Simulation summary

wurtzite zinc sulfide(10-10), 9.8 Å film / PET-MAD-S 1.6+D3(BJ) (machine-learned potential) / surface energy: 0.7 J/m²
YSc2InN4(100) (#139), 4.6 Å film / DFT-LDA (remark: doubtful: it includes the strain energy of another functional's geometry) / surface energy: 1.2 J/m²
TiWO5(100) (#31), 9.4 Å film / WC (remark: doubtful: it includes the strain energy of another functional's geometry) / surface energy: 0.8 J/m²
Mn2NiZn(110) (#123), 8.2 Å film / SevenNet-0 (machine-learned potential) / surface energy: 1.4 J/m²
Ru5Rh2(100) (#12), 4.4 Å film / PET-OMat-S (machine-learned potential) / surface energy: 2.6 J/m²
tetragonal zirconia(101), 8.8 Å film / rigid-ion Morse (force field) (remark: doubtful: this method may have relaxed the cell to another structure than the given one) / surface energy: 1.6 J/m² [lab value: ZrO2 (tetragonal, P42/nmc): mean surface energy 0.9 J/m² (powder, nanostructure, surface enthalpy, nanocrystalline, area from XRD crystallite size, oxide melt solution calorimetry)]
tin dioxide (SnO2) (#154), (0001) facet, 8.5 Å film / DFT-LDA / surface energy: 0.9 J/m²
Ag (Fm-3m), (001) surface, 16.2 Å film / CHGNet 0.3.0 (machine-learned potential) / surface energy: 0.6 J/m² [lab value: Ag (Fm-3m): mean surface energy 1.13 J/m² (solid-vapor interface)]
wurtzite BeSe (P63mc), (11-20) surface, 14.6 Å film / DFT (PBE) / surface energy: 0.4 J/m²
HfTiSi4(001) (#12), 21.7 Å film / PET-MAD-S 1.6 (machine-learned potential) / surface energy: 1.9 J/m²
TiO (P-6m2), (11-20) surface, 5.6 Å film / PBEsol+U (remark: doubtful: it includes the strain energy of another functional's geometry) / surface energy: 2.3 J/m²
TiRuNiAl(110) (#99), 6.4 Å film / SevenNet-l3i5 (machine-learned potential) / surface energy: 1.7 J/m²
FeNi4 (C2/m), (100) surface, 7.2 Å film / DFT (PBE) / surface energy: 2.3 J/m²
Ni2P (P-62m), (10-10) surface, 10.1 Å film / DFT (PBEsol) / surface energy: 1.5 J/m²
YRh2Si2 (I4/mmm), (100) surface, 6.0 Å film / DFT-LDA (remark: doubtful: it includes the strain energy of another functional's geometry) / surface energy: 2.4 J/m²
petříčekite (copper diselenide), (110) facet, 7.9 Å film / DFT (PBE) / surface energy: 0.4 J/m²
NbIrSi(100) (#62), 9.6 Å film / DFT (PBEsol) / surface energy: 3.4 J/m²
W2MoSi6(001) (#21), 6.6 Å film / RPBE (remark: doubtful: it includes the strain energy of another functional's geometry) / surface energy: 1.9 J/m²
barium hydride chloride (BaHCl) (#129), (100) facet, 6.6 Å film / rSCAN (remark: doubtful: it includes the strain energy of another functional's geometry) / surface energy: 0.5 J/m²
platinum (Pt), (001) facet, 15.7 Å film / EAM (force field) / surface energy: 1.7 J/m² [lab value: Pt (Fm-3m): mean surface energy 2.28 J/m² (polycrystal)]
Ba2Bi2O2Se3(010) (#12), 6.2 Å film / DFT (PBE) (remark: doubtful: it includes the strain energy of another functional's geometry) / surface energy: 0.8 J/m²
CsRbI2(11-20) (#166), 13.5 Å film / PBE+D4 (remark: doubtful: it includes the strain energy of another functional's geometry) / surface energy: 0.2 J/m²
KLaPdO3(100) (#12), 19.6 Å film / DFT (PBE) / surface energy: 0.5 J/m²
Hf2CN(110) (#123), 4.6 Å film / DFT (PBE) (remark: doubtful: it includes the strain energy of another functional's geometry) / surface energy: 1.8 J/m²